Simulation summary

A vanadium substitutional on carbon in 4H-SiC in P63mc (4H structure, vanadium relaxes away from the quasi-cubic carbon site to resemble an interstitial next to a vacancy, net charge +3, 1 × 10^20 defects/cm^3, ignoring scattering by free carriers, mean over all directions) was studied in PBEsol (partly with r2SCAN force constants) + T-matrix and Boltzmann transport (remark: the same calculation in r2SCAN missed its lab check on dopants that give free carriers; the defect's scattering is probably a little low; from a small supercell, whose images affect the defect strongly), where its lattice thermal conductivity reduction at 300 K equals 69 % and its increase in inverse thermal conductivity at 300 K equals 5.3 m K/kW.